crystal & symmetry & method & result \\
\hline
RbPb$_{2}$Br$_{5}$ & I4/mcm, no. 140 & r²SCAN+rVV10 & electron effective mass 0.54 m₀ \\
Ba(OH)I·4H$_{2}$O & P$\bar{1}$, no. 2 & r²SCAN+rVV10 & bulk modulus K 28 GPa \\